Calculated properties

Within DFT (PBEsol), RuNi2Cu2Al5(110) surface (No. 123) (thickness t = 4.2 Å) is found to have an electronic density of states near the Fermi level (within about 0.2 eV) of 0.630 states/eV per atom. Within DFT (PBEsol), LaYRuCu(110) surface (No. 216) (thickness t = 12.2 Å) is found to have a surface energy of 1.03 J/m^2.